r²SCAN predicts that BeCsF₆Hg in #5 has a total magnetic moment per atom of 0.00 μ_B/atom.
r²SCAN predicts that iron monoaluminide (FeAl) in #8 has a total magnetic moment per atom of 0.00 μ_B/atom.